crystal & method & remark & reaction energy (each species adsorbed separately) [eV] \\
\hline
SiH$_{2}$I$_{2}$* → SiHI$_{2}$* + H* on Si-terminated HfSi(210) (b < c < a) & RPBE//rev-vdW-DF2 & not checked against measurements; an adsorbate has partly split & -0.27 \\